Computed values

Formula; Case; Functional; Largest Br-C-H angle [degrees]
gaseous CHBr3⁻; doublet, anion of: tribromomethane; ωB97X-D3(BJ); 111